Formula & Symmetry & Method & Result \\
\hline
Na2CaOsCl8 & P2/m & r2SCAN+rVV10 & nearest neighbours (Os–Cl) 2.31 Å; nearest neighbours (Ca–Cl) 2.60 Å; nearest neighbours (Na–Cl) 2.64 Å \\
MgPd₁₅Sb₄ & P4/mmm & r²SCAN & nearest neighbours (Pd–Sb) 2.73 Å; nearest neighbours (Mg–Pd) 2.80 Å; nearest neighbours (Pd–Pd) 2.80 Å \\
CaEu₂I₆ & P-31m & r2SCAN+rVV10 & nearest neighbours (Ca–I) 3.14 Å; nearest neighbours (Eu–I) 3.22 Å \\
GeO₃RbTl & P-1 & r²SCAN & nearest neighbours (Ge–O) 1.72 Å; nearest neighbours (Tl–O) 2.46 Å; nearest neighbours (Rb–O) 2.86 Å \\
Br₁₂La₇Ru & R-3 & r2SCAN+rVV10 & nearest neighbours (La–Ru) 2.82 Å; nearest neighbours (La–Br) 3.04 Å \\
Rh₂ScTi & P4/mmm & r²SCAN & nearest neighbours (Ti–Rh) 2.66 Å; nearest neighbours (Sc–Rh) 2.82 Å \\
C30H28Cu2N6O12 & P-1 & r2SCAN+rVV10 & nearest neighbours (Cu–O) 1.94 Å \\
CrCs₂H₆Na & P-3m1 & r²SCAN & nearest neighbours (Cr–H) 1.76 Å; nearest neighbours (Na–H) 2.28 Å; nearest neighbours (Cs–H) 3.14 Å \\